PBEsol predicts that Sr2Cu2BiSb (space group P-4m2) (on the lattice of Ca2Cu2BiSb) has an elastic stiffness c33 of 167.6 GPa, an elastic stiffness c44 of 26.74 GPa, a Poisson's ratio (Voigt–Reuss–Hill average) of 0.298, a longitudinal sound velocity vl (polycrystalline) of 4.168 km/s, an isotropic aggregate VS of 2.236 km/s and an elastic Debye temperature θD of 261.7 K.